Simulation summary

- V_O with added H near the a-SiO2/a-InGaZnO4 interface (model 2), distance from interface 1 into the amorphous InGaZnO4: 1.2 Å: TASK (remark: one site in one model; the glass itself may hold the carrier; the passivant doesn't stay bonded at the defect; the defect moves or rebonds away from this site; an unsure charge correction; its depth differs with its charge; the same calculation in HSE06 missed its lab check) (+3/+1) charge transition level above the a-InGaZnO4 VBM 2.29 eV
- near-interfacial V_O defect with one N atom added, a-Al2O3 on a-InGaZnO4, distance from interface 1 into the amorphous InGaZnO4: 2.4 Å: hybrid DFT (HSE06) (remark: one site in one model; the glass itself may hold the carrier; includes a wider rearrangement of the stack; this method missed its lab check) (+1/-1) charge transition level above the a-InGaZnO4 VBM 1.89 eV